DFT results

When an intermediate formed when TiBr4 undergoes gas-phase ligand exchange with AlI3 to yield TiBr3I and AlBrI2 (singlet, with both the old and the new bonds) is calculated with PBE0-D3(BJ)//ωB97X-D3(BJ) (remark: not checked against measurements), the relative enthalpy ΔH at 298 K (isolated reactants taken as zero) is -49.1 kJ/mol.

When gaseous CH2(SiH3)2⁺ (doublet, cation of: 1,3-disilapropane) is calculated with ωB97X-D3(BJ), the ZPE correction is 2.046 eV.

When the gas-phase reaction SiI4 + HF → SiFI3 + HI is calculated with r²SCAN-D4//PBE0-D3(BJ), the ΔH_rxn at 298 K is -59.2 kJ/mol.

When C2/m β-Ga2O3 with 1.67% H substitution on the O sublattice (9.5×10²⁰ dopants/cm³) (periodic array of neutral dopants, site beside 3 Ga (1 of them tetrahedral), at the undoped r2SCAN lattice, site symmetry m, no spin-orbit coupling) is calculated with r2SCAN (remark: not checked against measurements; another form is close in energy, and other methods may prefer it), the doping-induced valence band edge shift (aligned at the host cores) is -0.028 eV, the spectral weight retained by the valence band edge is 93 %, the atom-projected weight of H at the valence band edge EV is 0.1 %, the host-core-aligned shift of the conduction band minimum (CBM) with doping is 0.100 eV, the conduction-band-edge spectral weight after doping is 95 % and the CBM weight on H is 1.1 %.

When the gas-phase reaction Pt(MeCp)(CH3)3 → Pt(MeCp)(CH3)2 + CH3 is calculated with a collision-limit estimate on PBE0-D3(BJ) with Lindemann falloff (remark: not checked against measurements), the log10 of the upper limit to the rate constant in s⁻¹ at 300 °C in 100 Pa of N2 is -0.4.

When a fluorine–hydrogen defect pair (F_O–H_i) in monoclinic hafnium oxide [#14] (on the O site with 3 Hf neighbours at a mean 2.08 Å, net spin 1 μB at charge +1 and 0 μB at charge 0, in a metastable form at charge +1) is calculated with HSE06 (remark: one charge is never the lowest (negative U)), the donor level (0/1+) above Ev is 2.18 eV and the donor level (0/1+) below Ec is 3.54 eV.

We ran r²SCAN on r²SCAN+rVV10 geometries on a surface Cu atom (bonded to 9 Cu, and to Zn of the adsorbate; level with the adsorbate-free surface's top heavy atom; one of 3 alike) beside reacted ZnMe2 (split into CH3Zn (on Cu) and CH3 (on Cu)) on clean Cu(111) surface (coverage 1.14 per nm²) (remark: other products may be lower) and found that its ground-state Bader charge of Cu is -0.08 e, its Bader charge of Cu with the core hole (hole charge included) is 0.41 e and its range of initial-state Cu 2p3/2 core-level shifts among like atoms (max − min) is 0.05 eV.

We ran r²SCAN+rVV10 on a free-standing rock-salt (Fm-3m) MgO(100) slab with 8 cation layers (2×2 cell, with 2 HCl taken up on each face per 35 Å² cell) (remark: not checked against measurements; sensitive to the arrangement of H) and found that its mean bond length of Cl bound to 1 cation (at the face with the lower vacuum level) is 2.49 Å, its mean Bader charge of Cl bound to 1 cation (at the face with the lower vacuum level) is -0.73 e, its average bond length of ClH bonded to 1 cation on the surface with the lower vacuum level is 2.65 angstrom, its mean Bader charge on ClH coordinated to 1 cation on the lower-vacuum-level side is -0.10 e, its ⟨dM–O⟩ for μ_5-O at the lower-E_vac surface is 2.07 angstrom and its mean Bader charge on O atoms coordinated by 5 cations on the lower-vacuum-level face is -1.66 e.

When the reaction Mo(NtBu)2(NMe2)2 → Mo(NtBu)(NMe2)2* + NtBu* (Mo(NtBu)2(NMe2)2 = bis(tert-butylimido)bis(dimethylamido)molybdenum) at a full inhibitor layer of ethanol (bound by EtOH → C2H5O* + ½ H2; 6.7 per nm²) on clean W(110) surface (1.48 nm² cell, gas at 10 Pa) is calculated with transition-state theory on rev-vdW-DF2//r²SCAN+rVV10 (remark: not checked against measurements; a structure isn't fully relaxed; from a constrained structure, not a true saddle; its electronic state is in doubt; the inhibitors move aside, over an unknown barrier; with estimated vibrations), the log10 of the rate constant from the adsorbed state in s⁻¹ at 250 °C is -65.5.

When a Ga atom (neighbours O at 1.90, 1.92, 1.96 and 1.99 Å; H at 1.74 Å; nearest metal In at 3.07 Å; 1.74 Å from the defect) at an O vacancy holding one H (charge +1; as H on metal; the missing O was bonded to 3 In and 1 Ga; nearest metals Ga at 1.8 Å, In at 2.2 Å, In at 2.3 Å, In at 2.3 Å and In at 3.4 Å) in amorphous mixed oxide of indium, gallium and zinc in the atomic proportions 5:1:3 is calculated with LAK on r²SCAN geometries (remark: such values missed their lab check; a learned potential made the glass; the sign means little, as η is near 1), the C_Q (e²qQ/h) of ⁷¹Ga is -22.1 MHz and the quadrupole asymmetry parameter η is 0.92.

We ran r²SCAN ΔSCF on r²SCAN+rVV10 geometries on a C atom (in C3H9Si; bonded to 3 H and Si; one of 3 alike) of the adsorbed product of the step O-H* + SiMe3(NMe2) → O-SiMe3* + HNMe2 on AlN(10-10) with one OH adsorbed at each top-layer Al site and one H at each top-layer N site (coverage 1.08 per nm²) (remark: its lab check passed, but had no case like this; the surface is metastable, as it has a lower form; the product may have lower forms) and found that its C 1s XPS binding energy referred to the vacuum level of the surface before adsorption and calibrated to a single measured peak is 288.79 eV.

When slip by 1/3[1-100] on (0001) in GaN [P63mc] (in the glide set, under 3% compressive strain along the plane's normal, counting the work against that constant stress) is calculated with r2SCAN, the modulus of the Burgers vector for this slip is 1.838 angstrom.

We ran r²SCAN-D4//ωB97X-D3(BJ) on the gas-phase dissociative ionization e⁻ + Si(tBu)Cl3 → SiCl3⁺ + tBu + 2 e⁻ (remark: not checked against measurements) and found that its thermochemical threshold at 0 K is 11.21 eV.

We ran r²SCAN + T-matrix and Boltzmann transport on scandium on a lattice site (Sc_Si) in silicon (Si) (charge -1, no free-carrier scattering, 1e20 defects/cm³) (remark: this method missed its lab check on dopants that give free carriers; its structure depends on the supercell's size) and found that its lattice thermal conductivity κL at 200 K is 90.7 W/m-K, its lattice thermal conductivity κL at 400 K is 52.2 W/m-K and its lattice thermal conductivity κL at 600 K is 37.8 W/m-K.

When the reaction AlH3(N(CH3)3)* → AlH2(N(CH3)3)* + H* on Al-terminated θ-CuAl2(001) precovered with 8.2 Cl per nm² (1.46 nm² cell) is calculated with harmonic transition-state theory on r²SCAN+rVV10//rev-vdW-DF2 (remark: the same calculation in rev-vdW-DF2 missed its lab check on clean surfaces' barriers; the saddle has no imaginary mode on a rigid slab; the surface itself rearranges; the layer rearranges into a higher form than its reference, and a lower one may exist; any barrier to entering the layer is left out; may be too fast, as any rise to the separated fragments isn't counted), the log10 of the unblocked reaction probability per gas-surface encounter at 300 °C (no blocking by the layer) is 0.0.

We ran transition-state theory on rev-vdW-DF2//r²SCAN+rVV10 on the etch step (*O)3Si(CH3) + HF(g) + H2O(g) → (*O)2SiF(CH3) + *OH + H2O(g) (HF breaking the Si-O back bond, with H2O as the proton's relay) on non-crystalline SiO2 carrying 4.1 Si-CH3 moieties per nm² (at the Si that starts bonded to O at 1.61, O at 1.64, O at 1.66 and C at 1.84 Å, whose 1.66 Å bond breaks, 1.45 nm² cell) (remark: r2SCAN+rVV10 missed its lab check on barriers; may include the release of crowding strain; one patch of a glass that a learned potential made; one site of one small amorphous model) and found that its base-10 logarithm of the first-order rate constant in s⁻¹ for reaction of the adsorbed reactant at 25 °C is -4.8, its base-10 logarithm of the first-order rate constant in s⁻¹ for reaction of the adsorbed reactant at 250 °C is 1.6 and its base-10 logarithm of the first-order rate constant in s⁻¹ for reaction of the adsorbed reactant at 600 °C is 5.0.

We ran LAK on r²SCAN geometries on an In atom (bonded to 6 O; 2.78 Å from the defect) at interstitial H (charge -1; as a hydroxyl; nearest metals In at 2.6 Å, In at 2.8 Å, Zn at 2.8 Å, In at 2.9 Å and Zn at 3.0 Å) in amorphous In-Ga-Zn oxide (In:Ga:Zn = 4:2:3) (remark: such values missed their lab check, which had only other elements; a learned potential made the glass; it may ionize in a larger cell; metals trap two of the electrons, and in HSE06 such forms are almost never as stable as charge +1) and found that its ¹¹⁵In nuclear quadrupole coupling constant (C_Q) is -178 MHz.

We ran PBEsol + non-self-consistent spin-orbit coupling on rescaled r²SCAN geometries on a free-standing 0.8 nm diameter [2-1-10] nanowire of Ru [P63/mmc] (10 atoms per repeat, 300 K, current along the wire) (remark: not checked against measurements; functionals differ widely on its moments) and found that its ballistic conductance G with a rigid -0.2 eV shift of the Fermi level is 8.10 G₀, its ballistic conductance G with a rigid -0.1 eV shift of the Fermi level is 8.36 G₀, its ballistic conductance G with a rigid +0.1 eV shift of the Fermi level is 10.8 G₀ and its ballistic conductance G with a rigid +0.2 eV shift of the Fermi level is 9.85 G₀.

When interstitial H in AlSb [F-43m] is calculated with DD-RSH-CAM (remark: this method missed its lab check), the highest thermodynamically stable charge state is 1 e and the lowest charge state that is stable is -1 e.

We ran RPBE + defect scattering theory on calcium on a lattice site (Ca_Mo) in molybdenum (Mo) [#229] and found that its residual resistivity per atomic percent in the dilute limit is 3.70 μΩ cm per at.%.

We ran r²SCAN+rVV10 on r²SCAN geometries on decohesion between adjacent (010) planes in hafnium disilicide (HfSi2) [#63] (C49 structure, axes c < a < b, with a stepped cut in a cell of 3.64 × 7.31 Å) (remark: not checked against measurements) and found that its relaxed work of separation W_sep for the lowest-energy structure found with r2SCAN (both surfaces combined) is 3.80 J/m2.

We ran r2SCAN on the V_C–N complex in tantalum carbide (TaC) [#225] (N next to 6 Ta) and found that its minimum N-Ta distance is 2.30 angstrom and its distance from N to the nearest ideal C lattice site (vacant) is 0.00 angstrom.

We ran HISS on N on O's site in amorphous InGaZnO4 of low density (4.75 g/cm³) (at an O site originally bonded to Ga at 1.82 Å, In at 2.15 Å, In at 2.16 Å, Fermi level at the conduction band minimum, against ½N2 and ½O2) (remark: a learned potential made the glass; not checked against measurements, and a related check on crystals missed; one site in one model) and found that its formation energy at charge +1 is 7.05 eV and its formation energy at charge -1 is 3.71 eV.

We ran rev-vdW-DF2 on the oxygen adatom on the (111) face of rhodium with a pre-existing C5H5 adlayer of 1.9 rings per nm² (1.57 nm² cell) and found that its shortest adsorbate-to-substrate O–Rh bond distance is 2.01 angstrom.

We ran r²SCAN+rVV10 on Mg-doped tetragonal (P42/nmc) ZrO2 with Mg on 3.12% of cation sites and compensating vacancies on 1.56% of O sites (clamped to the polar phase's (001) plane at 0% biaxial strain, in its own lowest orientation, one quasi-random Zr31MgO63 cell) and found that its volume/cation is 33.77 Å^3 and its σin-plane, mean (+ tensile, − compressive) is 1.4 GPa.

When Ce-doped monoclinic HfO2 (P21/c, 12.5% of cation sites) with the dopants successively filling adjacent cation planes perpendicular to the a axis of the polar phase (stress-free, Hf28Ce4O64 cell) is calculated with r²SCAN+rVV10, the average clamped static dielectric constant is 19.1, the smallest principal component of the clamped static dielectric tensor is 15.9, the middle principal static relative permittivity at fixed strain is 19.8 and the highest principal static relative permittivity at constant strain is 21.7.

We ran r²SCAN+rVV10//rev-vdW-DF2 on the reaction Ta(NH3)Br3* → Ta(NH3)Br2* + Br* on N-terminated ε-TaN(10-11) (remark: this method puts whole depositions too far uphill) and found that its reaction energy E_rxn, non-interacting separate adsorbates is -0.49 eV.

We ran rev-vdW-DF2 on r²SCAN+rVV10 geometries on one CH4 molecule in Si27C18O45H54 supercell representing low-k OSG (SiCOH) with 2 terminal methyls per 3 Si (remark: not checked against measurements; the glass is a bond-switching model) and found that its E_sol (most stable site, vs. free gas, < 0 if bound, median of 5 cells) is -0.24 eV.

When the aqueous Ti(OH)2F-OTi(OH)3 + HCl reaction (Ti–O cleavage, TiO2 cluster model) (3 further explicit waters, etchant at 1 mol/L, its parts already together, a path on which the metal first binds the new group) is calculated with r²SCAN-D4/SMD//B3LYP-D4 (remark: this method missed its lab check; the change with temperature is unreliable; the metal has fewer neighbors than in many solids, so may react far more easily than its film; the metal may hold too few waters; ωB97M-V's barriers on metals are below measured ones; forms with a further bridge, which can be much lower, were left out), the log10 of the pseudo-first-order Eyring rate constant per bond in s⁻¹ at 80 °C and 1 mol/L preassociated etchant is 7.6.

When the fcc Cu(111) / Al3-terminated C15 Al2La(111) junction (listed from the bottom up, matched at 16:3 surface cells, strained by up to 0.8%, each crystal's close-packed rows turned from the last one's by 30°) is calculated with r2SCAN (remark: this method missed its lab check; an idealized interface; a lower structure may exist), the adhesion work of Al2La atop Cu is 2.51 J/m2.

We ran r²SCAN with semicore states on an O atom (bonded to 1 Ga and 2 Zn at 1.90 to 1.92 Å) in amorphous mixed oxide of indium, gallium and zinc in the atomic proportions 2:1:3 (defect-free, quenched sample 2) (remark: such values missed their lab check; a learned potential made the glass) and found that its ¹⁷O NMR quadrupolar coupling parameter C_Q is 4.65 MHz.

We ran HSE06 on r²SCAN geometries on an O atom (bonded to 1 In, 1 Ga and 1 Zn; 3.29 Å from the defect) at interstitial H (charge +1; as a hydroxyl; nearest metals Ga at 2.4 Å, Zn at 2.5 Å, Ga at 3.1 Å, In at 3.2 Å and Zn at 3.7 Å) in amorphous mixed oxide of indium, gallium and zinc in the atomic proportions 3:2:1 (remark: such values missed their lab check; a learned potential made the glass) and found that its ¹⁷O NMR quadrupolar coupling parameter C_Q is 5.40 MHz.